rearranged a-Si3N4 + F + NH system, one impact of a neutral 25 eV He atom, vertical incidence, aimed 0.1 Å from the highest Si, line passing 0.69 Å from an F at z = +0.6 Å and 0.10 Å from an Si at z = −0.8 Å (z up from the top), slab 0 K, depth below the host's top atom, negative above by r2SCAN molecular dynamics (remark: one trajectory, not a mean; a learned potential made the glass) -> slab KE at t = 96.2 fs 6.62 eV, slab KE at t = 217 fs 4.28 eV
Br-terminated Si(100)-(2×1) (one Br per dimer atom), one impact of a neutral 25 eV Ne atom, normal incidence, impact parameter 0.93 Å to Br (2.1 Å above the top) and 0.70 Å to Si (at the top), slab at 0 K, depths below the host's highest atom, negative above it by r2SCAN molecular dynamics (remark: one trajectory, not a mean) -> slab KE at t = 250.5 fs 4.49 eV, slab KE at t = 586.5 fs 3.31 eV